DFT results

ωB97M-V//ωB97X-D3(BJ) run on gas-phase addition Mo((CH3)3CN)2(N(CH3)2)2 + H2 → MoH((CH3)3CNH)((CH3)3CN)(N(CH3)2)2 finished: Eckart transmission coefficient for the highest-energy transition state at 100 °C = 9.5, Eckart transmission coefficient for the highest-energy transition state at 200 °C = 3.2, Eckart transmission coefficient for the highest-energy transition state at 300 °C = 2.1, Eckart transmission coefficient for the highest-energy transition state at 400 °C = 1.7
ωB97M-V//ωB97X-D3(BJ) run on the gas-phase silylation SiH3I + SiH4 → Si2H6 + HI finished: Eckart transmission coefficient for the highest-energy transition state at 100 °C = 1.5, Eckart transmission coefficient for the highest-energy transition state at 200 °C = 1.3, Eckart transmission coefficient for the highest-energy transition state at 300 °C = 1.2, Eckart transmission coefficient for the highest-energy transition state at 400 °C = 1.1
ωB97M-V//ωB97X-D3(BJ) run on gas-phase abstraction Cu(acac)2 + H → Cu(CH3C(O)CHC(CH2)O)(acac) + H2, acac: acetylacetonate finished: Eckart transmission coefficient for the highest-energy transition state at 100 °C = 4.6, Eckart transmission coefficient for the highest-energy transition state at 200 °C = 2.5, Eckart transmission coefficient for the highest-energy transition state at 300 °C = 1.9, Eckart transmission coefficient for the highest-energy transition state at 400 °C = 1.6
ωB97M-V//ωB97X-D3(BJ) run on gas-phase abstraction MoO2(acac)2 + H → MoO2(CH3C(O)CHC(CH2)O)(acac) + H2, acac: acetylacetonate finished: Eckart transmission coefficient for the highest-energy transition state at 100 °C = 4.4, Eckart transmission coefficient for the highest-energy transition state at 200 °C = 2.4, Eckart transmission coefficient for the highest-energy transition state at 300 °C = 1.8, Eckart transmission coefficient for the highest-energy transition state at 400 °C = 1.6
ωB97M-V//ωB97X-D3(BJ) run on gas-phase reaction Ru(EtCp)(dmpd) + Si(NH2)4 → Ru(NHSi(NH2)3)(dmpd) + EtCpH, second reactant: a molecular model of an amino group; surface modeled: silicon nitride; EtCpH: 1-ethylcyclopentadiene, dmpd: 2,4-dimethylpentadienyl (remark: another of the model's groups binds in the highest saddle, which may lie too low) finished: Eckart transmission coefficient for the highest-energy transition state at 100 °C = 1, Eckart transmission coefficient for the highest-energy transition state at 200 °C = 1, Eckart transmission coefficient for the highest-energy transition state at 300 °C = 1, Eckart transmission coefficient for the highest-energy transition state at 400 °C = 1
ωB97M-V//ωB97X-D3(BJ) run on gas-phase reaction Hf(CH3)2Cp2 + SiH3NHSiH3 → Hf(N(SiH3)2)(CH3)Cp2 + CH4, second reactant: a molecular model of an imide bridge; surface modeled: silicon nitride finished: Eckart transmission coefficient for the highest-energy transition state at 100 °C = 2.5, Eckart transmission coefficient for the highest-energy transition state at 200 °C = 1.7, Eckart transmission coefficient for the highest-energy transition state at 300 °C = 1.4, Eckart transmission coefficient for the highest-energy transition state at 400 °C = 1.3
ωB97M-V//ωB97X-D3(BJ) run on the gas-phase reaction CH3CH2OH + SiH(NH2)3 → H2 + Si(NH2)3(OCH2CH3), second reactant: a molecular model of a hydride on nitride; surface modeled: silicon nitride finished: Eckart transmission coefficient for the highest-energy transition state at 100 °C = 2, Eckart transmission coefficient for the highest-energy transition state at 200 °C = 1.5, Eckart transmission coefficient for the highest-energy transition state at 300 °C = 1.3, Eckart transmission coefficient for the highest-energy transition state at 400 °C = 1.2
ωB97M-V//ωB97X-D3(BJ) run on gas-phase abstraction Ir(MeCp)(cod) + CH3 → Ir(cyclo[C(CH2)CHCHCHCH])(cod) + CH4, cod: 1,5-cyclooctadiene finished: Eckart transmission coefficient for the highest-energy transition state at 100 °C = 12, Eckart transmission coefficient for the highest-energy transition state at 200 °C = 4.2, Eckart transmission coefficient for the highest-energy transition state at 300 °C = 2.6, Eckart transmission coefficient for the highest-energy transition state at 400 °C = 2
ωB97M-V//ωB97X-D3(BJ) run on the gas-phase protolysis MoO2Br2 + (CH3)2NNH2 → MoO2(CH3N(CH3)NH)Br + HBr finished: Eckart transmission coefficient for the highest-energy transition state at 100 °C = 1, Eckart transmission coefficient for the highest-energy transition state at 200 °C = 1, Eckart transmission coefficient for the highest-energy transition state at 300 °C = 1, Eckart transmission coefficient for the highest-energy transition state at 400 °C = 1
ωB97M-V//ωB97X-D3(BJ) run on gas-phase ligand exchange Mo(CH2CHCH2)Cp(CO)2 + AlCl3 → Mo(CH2CHCH2)Cl(CO)2 + AlCpCl2 finished: Eckart transmission coefficient for the highest-energy transition state at 100 °C = 1, Eckart transmission coefficient for the highest-energy transition state at 200 °C = 1, Eckart transmission coefficient for the highest-energy transition state at 300 °C = 1, Eckart transmission coefficient for the highest-energy transition state at 400 °C = 1
ωB97M-V//ωB97X-D3(BJ) run on the gas-phase silylation Cu(hfac)(vtms) + SiH4 → Cu(SiH3)(vtms) + Hhfac, Hhfac: hexafluoroacetylacetone (enol), hfac: hexafluoroacetylacetonate, vtms: vinyltrimethylsilane, SiC5H12 finished: Eckart transmission coefficient for the highest-energy transition state at 100 °C = 1, Eckart transmission coefficient for the highest-energy transition state at 200 °C = 1, Eckart transmission coefficient for the highest-energy transition state at 300 °C = 1, Eckart transmission coefficient for the highest-energy transition state at 400 °C = 1
ωB97M-V//ωB97X-D3(BJ) run on abstraction reaction ZrCl₄ + H → ZrCl₃ + HCl in the gas phase finished: Eckart transmission coefficient for the highest-energy transition state at 100 °C = 1.1, Eckart transmission coefficient for the highest-energy transition state at 200 °C = 1.1, Eckart transmission coefficient for the highest-energy transition state at 300 °C = 1, Eckart transmission coefficient for the highest-energy transition state at 400 °C = 1
ωB97M-V//ωB97X-D3(BJ) run on gas-phase reaction Ru(cyclo[CHCHCHCHN])(EtCp) + Si(OH)4 → Ru(OSi(OH)3)(EtCp) + cyclo[CHCHCHCHNH], second reactant: a molecular model of a silanol, in a model with no Si-H; surface modeled: silica finished: Eckart transmission coefficient for the highest-energy transition state at 100 °C = 1, Eckart transmission coefficient for the highest-energy transition state at 200 °C = 1, Eckart transmission coefficient for the highest-energy transition state at 300 °C = 1, Eckart transmission coefficient for the highest-energy transition state at 400 °C = 1
ωB97M-V//ωB97X-D3(BJ) run on gas-phase reaction Ti(N(CH3)2)4 + cyclo[NHSiH2NHSiH2] → Ti(cyclo[NSiH2NHSiH2])(N(CH3)2)3 + HN(CH3)2, second reactant: a molecular model of a silazane ring of two Si; surface modeled: silicon nitride finished: Eckart transmission coefficient for the highest-energy transition state at 100 °C = 2.5, Eckart transmission coefficient for the highest-energy transition state at 200 °C = 1.8, Eckart transmission coefficient for the highest-energy transition state at 300 °C = 1.5, Eckart transmission coefficient for the highest-energy transition state at 400 °C = 1.3
ωB97M-V//ωB97X-D3(BJ) run on gas-phase reaction Hf(CH3O)3Cp + cyclo[NHSiH2NHSiH2] → Hf(NHSiH2NHSiH2(cyclo[CHCHCHCHCH]))(CH3O)3, second reactant: a molecular model of a silazane ring of two Si; surface modeled: silicon nitride (remark: another of the model's groups binds in the highest saddle, which may lie too low) finished: Eckart transmission coefficient for the highest-energy transition state at 100 °C = 1, Eckart transmission coefficient for the highest-energy transition state at 200 °C = 1, Eckart transmission coefficient for the highest-energy transition state at 300 °C = 1, Eckart transmission coefficient for the highest-energy transition state at 400 °C = 1
ωB97M-V//ωB97X-D3(BJ) run on the gas-phase ligand exchange Cu(P(CH3)3)(acac) + AlH3 → CuH(P(CH3)3) + AlH2(acac), acac: acetylacetonate finished: Eckart transmission coefficient for the highest-energy transition state at 100 °C = 1, Eckart transmission coefficient for the highest-energy transition state at 200 °C = 1, Eckart transmission coefficient for the highest-energy transition state at 300 °C = 1, Eckart transmission coefficient for the highest-energy transition state at 400 °C = 1
ωB97M-V//ωB97X-D3(BJ) run on gas-phase reaction MoH2Cp2 + Si(OH)2(OSiH3)2 → MoH(OSi(OH)(OSiH3)2)Cp2 + H2, second reactant: a molecular model of a geminal silanol; surface modeled: silica finished: Eckart transmission coefficient for the highest-energy transition state at 100 °C = 1.2, Eckart transmission coefficient for the highest-energy transition state at 200 °C = 1.1, Eckart transmission coefficient for the highest-energy transition state at 300 °C = 1.1, Eckart transmission coefficient for the highest-energy transition state at 400 °C = 1.1
ωB97M-V//ωB97X-D3(BJ) run on gas-phase reaction Si(OCH3)3(CH2CH2CH3) + cyclo[OSiH2OSiH2OSiH2OSiH2] → Si(OCH3)2(CH2CH2CH3)(OSiH2OSiH2OSiH2OSiH2OCH3), second reactant: a molecular model of a siloxane ring of four Si; surface modeled: silica finished: Eckart transmission coefficient for the highest-energy transition state at 100 °C = 1, Eckart transmission coefficient for the highest-energy transition state at 200 °C = 1, Eckart transmission coefficient for the highest-energy transition state at 300 °C = 1, Eckart transmission coefficient for the highest-energy transition state at 400 °C = 1
ωB97M-V//ωB97X-D3(BJ) run on gas-phase oxidative addition Cu(hfac) + Si2H6 → Cu(SiH3)2(hfac), hfac: hexafluoroacetylacetonate finished: Eckart transmission coefficient for the highest-energy transition state at 100 °C = 1, Eckart transmission coefficient for the highest-energy transition state at 200 °C = 1, Eckart transmission coefficient for the highest-energy transition state at 300 °C = 1, Eckart transmission coefficient for the highest-energy transition state at 400 °C = 1
ωB97M-V//ωB97X-D3(BJ) run on gas-phase oxidative addition CuCp + NH3 → CuH(NH2)Cp finished: Eckart tunneling correction factor at 100 °C for the highest transition state on the triplet path = 5.3, Eckart tunneling correction factor at 200 °C for the highest transition state on the triplet path = 2.6, Eckart tunneling correction factor at 300 °C for the highest transition state on the triplet path = 1.9, Eckart tunneling correction factor at 400 °C for the highest transition state on the triplet path = 1.6
ωB97M-V//ωB97X-D3(BJ) run on TiCl₄ + SiH(CH₃)₃ → TiHCl₃ + SiCl(CH₃)₃ (gas-phase ligand exchange) finished: Eckart transmission coefficient for the highest-energy transition state at 100 °C = 1, Eckart transmission coefficient for the highest-energy transition state at 200 °C = 1, Eckart transmission coefficient for the highest-energy transition state at 300 °C = 1, Eckart transmission coefficient for the highest-energy transition state at 400 °C = 1
ωB97M-V//ωB97X-D3(BJ) run on gas-phase protolysis IrCp(CO)2 + HCOOH → Ir(HCOO)(CO)2 + CpH finished: Eckart transmission coefficient for the highest-energy transition state at 100 °C = 4.9, Eckart transmission coefficient for the highest-energy transition state at 200 °C = 2.6, Eckart transmission coefficient for the highest-energy transition state at 300 °C = 1.9, Eckart transmission coefficient for the highest-energy transition state at 400 °C = 1.6
ωB97M-V//ωB97X-D3(BJ) run on gas-phase addition pathway from RuO₄ + CH₃OH to RuO₃(CH₃O)(OH) finished: Eckart transmission coefficient for the highest-energy transition state at 100 °C = 2.2, Eckart transmission coefficient for the highest-energy transition state at 200 °C = 1.6, Eckart transmission coefficient for the highest-energy transition state at 300 °C = 1.4, Eckart transmission coefficient for the highest-energy transition state at 400 °C = 1.3
ωB97M-V//ωB97X-D3(BJ) run on gas-phase reaction Si(OCH3)3(CH2CH2CH3) + C6H5OH → Si(OCH3)2(OC6H5)(CH2CH2CH3) + CH3OH, second reactant: a molecular model of a phenolic hydroxyl; surface modeled: an oxidised carbon mask, or a resist finished: Eckart transmission coefficient for the highest-energy transition state at 100 °C = 1.1, Eckart transmission coefficient for the highest-energy transition state at 200 °C = 1, Eckart transmission coefficient for the highest-energy transition state at 300 °C = 1, Eckart transmission coefficient for the highest-energy transition state at 400 °C = 1